Simulation summary

LiBa2RuO6 in Fm-3m, Ca substituting for Ba, 1 in 8
functional: MS0
density of states within about 0.4 eV of the Fermi level: 0.354 states/eV per atom
spin polarisation near the Fermi level: 65.89 %
net spin moment of the cell: 3.919 μB
largest spin moment on one atom: 0.668 μB